Simulation summary

According to r²SCAN on r²SCAN+rVV10 geometries, the reaction C=C + HBr → C(Br)-CH of one molecule with one C=C bond in a-C:H with a hydrogen content of 36 at.% (simulation cell C96H54) (at one 1.34 Å bond picked as typical, with the attacked C bonded to 1 H and 2 C, and the double bond's other C to 3 C at angles of 113° and 127° to the bond) (remark: not checked against measurements; the glass is a bond-switching model) has an encounter complex energy relative to the infinitely separated molecule and glass of 0.26 eV.
At the transition-state theory with Eckart tunneling on ωB97M-V//ωB97X-D3(BJ) level, the gas-phase protolysis Si(CH3)4 + PH3 → CH3Si(CH3)2PH2 + CH4 (remark: this method missed its lab check on rates) shows a log₁₀ of the second-order rate constant (cm³ molecule⁻¹ s⁻¹) in the infinite-pressure limit at 100 °C of -53.6, a log₁₀ of the second-order rate constant (cm³ molecule⁻¹ s⁻¹) in the infinite-pressure limit at 200 °C of -45.0, a log₁₀ of the second-order rate constant (cm³ molecule⁻¹ s⁻¹) in the infinite-pressure limit at 300 °C of -39.4 and a log₁₀ of the second-order rate constant (cm³ molecule⁻¹ s⁻¹) in the infinite-pressure limit at 400 °C of -35.4.
At the RPBE + harmonic transition-state theory on rescaled r²SCAN geometries and vibrations level, Br migration by the interstitial mechanism in IrAl (Pm-3m) (under 1 bar each of HBr and H2, as if the solution stayed dilute and no compound formed) (remark: not checked against measurements; the real crystal is probably full of vacancies, unlike this ideal one; the small cell strains the interstitial, raising its energy; the small cell strains the saddle, raising its energy) shows a common logarithm of the permeability coefficient in atoms per metre per second at 100 °C of -140.4, a common logarithm of the permeability coefficient in atoms per metre per second at 400 °C of -70.3 and a common logarithm of the permeability coefficient in atoms per metre per second at 800 °C of -37.7.
According to r²SCAN-D4//ωB97X-D3(BJ), the gas-phase dissociative ionization e⁻ + Ti(NH2)(NMe2) → Ti(NH2) + NMe2⁺ (rearranged) + 2 e⁻ (remark: not checked against measurements; a structure keeps a stray imaginary mode) has a thermodynamic threshold energy at 0 K of 9.48 eV.
At the r²SCAN+rVV10 level, a surface Ga atom (bonded to 3 As, and to O of the adsorbate; 0.6 Å below the adsorbate-free surface's top heavy atom) beside intact adsorbed MeOH on pristine In0.5Ga0.5As (110) facet (surface coverage 0.69 nm⁻²) (remark: the alloy is an ordered stand-in) shows a shortest Ga–As bond of 2.45 Å, a longest Ga-As bond distance of 2.46 Å and a r(Ga_surf–O_ads) of 2.10 Å.
According to HSE06//r²SCAN+rVV10, GaN(10-10), with one NH2 on each top Ga and one H on each top N, after replacing 4.1 NH2 per nm² by Br (0.99 nm² cell) has a highest occupied state of the slab's upper half relative to the vacuum level of -6.64 eV and an E_CBM − E_vac for the slab's top half of -2.99 eV.
According to HSE06 on r²SCAN geometries, a Ga atom (bonded to 4 O; 3.22 Å from the defect) at an O vacancy holding one H (charge +1; as H on metal; the missing O was bonded to 1 Ga and 3 Zn; nearest metals Ga at 1.8 Å, Zn at 2.0 Å, Zn at 2.5 Å, Zn at 2.7 Å and Ga at 3.2 Å) in amorphous Ga-Zn oxide (Ga:Zn = 1:5) (remark: such values missed their lab check; a learned potential made the glass) has a NQCC C_Q for Ga-71 of 26.9 MHz.
According to HSE06-D3(BJ)//r²SCAN+rVV10 with a ωB97M-V cluster correction, the etch step (*O)3SiF + HF(g) + NH3(g) → (*O)2SiF2 + *OH + NH3(g) (HF breaking the Si-O back bond, with NH3 as the proton's relay) on α-quartz SiO2(10-10) with 7.6 vicinal silanols per nm² (1.31 nm² cell) (remark: not checked against measurements; a better way to the gas may need less; the reference surface relaxed to a lower form) has an E_des of the gaseous product of 0.33 eV.
At the HSE06 level, Pt adatom on a freestanding 1T-phase HfSe2 monolayer (remark: not checked against measurements) shows a binding energy of the free neutral atom to the sheet (positive if bound) of 3.97 eV.
At the LDA level, a parallel bilayer of GaS sliding from AbbA BccB to AbbA CaaC stacking (at -4% biaxial strain, sites lettered from the bottom, anions in capitals) (remark: not checked against measurements; the LDA lacks long-range dispersion) shows an energy per unit area required to separate the layers of 8.20 meV/Å².
At the r²SCAN+rVV10 level, a surface Ti atom (bonded to 5 N, and to Cl of the adsorbate; 0.1 Å below the adsorbate-free surface's top heavy atom; one of 2 alike) beside intact adsorbed HfCp2Cl2 on pristine TiN (100) facet (surface coverage 0.86 nm⁻²) shows a shortest Ti–N bond of 2.06 Å, a longest Ti-N bond distance of 2.13 Å and a r(Ti_surf–Cl_ads) of 2.68 Å.
At the ωB97M-V//ωB97X-D3(BJ) level, the gas-phase protolysis MoH2Cp2 + HN(CH3)2 → MoH(N(CH3)2)Cp2 + H2 (remark: this method missed its lab check on activation energies) shows an activation enthalpy at 298 K relative to the separated reactants on the singlet surface of 271.8 kJ/mol.
According to HSE06, an P-for-Si substitution at a Si dangling bond with three N back-bonds near the interface of Si3N4 on polar Al0.25Ga0.75N surfaces (interface 2, Al0.25Ga0.75N (000-1) (N face)/amorphous Si3N4, d = 5.1 Å into the Si3N4) (remark: one site in one model; this method missed its lab check) has an E(0/-1) − EV, with EV of Al0.25Ga0.75N of 3.45 eV.
At the r²SCAN with a full core hole level, an O atom (neighbours Ga at 1.84 Å (which has 5 O), Ga at 1.93 Å (6 O), Zn at 2.05 Å (4 O), Zn at 2.11 Å (4 O)) in amorphous gallium-zinc oxide (1:2 Ga:Zn) (quenched sample no. 5, free of defects, convolved with a 1 eV broadening function, energies calibrated on the observed peak of ZnO) (remark: not checked against measurements; a learned potential made the glass) shows an oxygen K-edge photoabsorption cross section at peak 1 of 4 of 1.31 Mb, a peak absorption cross section at the oxygen K edge (2nd peak out of 4) of 0.66 Mb, an O K-edge XANES intensity at the top of peak 3 of 4 (as a cross section) of 0.64 Mb and a photoabsorption cross-section σ at O K-edge peak 4 of 4 of 0.54 Mb.
At the r2SCAN level, the complex formed by a phosphorus substitutional on silicon and a phosphorus substitutional on silicon (PSi–PSi) in β-Si3N4 (overall spin moment 0 μB when the defect charge is +2, 1 μB when it is +1) (remark: one charge is never the lowest (negative U); the pair isn't bound at some charges) shows a total mass-weighted distortion ΔQ (+2/+1) of 2.36 amu^½ Å and a largest single-atom relaxation between charge states +2 and +1 of 0.31 Å.
According to PBEsol ΔSCF on r²SCAN+rVV10 geometries, an O atom (bonded to C) of intact adsorbed CO on pristine anatase TiO2(101) (surface coverage 0.86 nm⁻²) (remark: less sure, as electrons probably drifted into a level that the hole pulls down) has an O 1s binding energy (referenced to the vacuum level of the adsorbate-free surface, calibrated to one measured line) of 541.12 eV and an O 1s binding energy shift relative to the substrate peak of 5.45 eV.